initially clean InP(110) after adsorption of 10.9 Br atoms per nm², periodic surface cell, 1.47 nm² in area by r²SCAN+rVV10 (remark: a rebuilt layer, which a real surface needn't reach; from a provisional projection) => avg. ICOHP(In–P) before modification (intact back bonds, lifted surface In bound to 2 added Br) -5.07 eV, average ICOHP of the intact In–P back bonds after modification for a lifted surface In atom bonded to 2 added Br -4.01 eV